DFT results

Formula	Case	Method	Shortest adsorbate–surface Cl–Ti distance (Cl of the adsorbate, Ti of the surface) [angstrom]	Shortest adsorbate–surface Mo–N distance (Mo of the adsorbate, N of the surface) [angstrom]	Largest Mo-Cl bond stretch on adsorption [%]	Total Bader charge of the adsorbed molecule [e]
bare TiN(100) slab	MoCl5 adsorbed, surface cell area 1.16 nm²	r2SCAN+rVV10	2.42	2.23	10	-1.43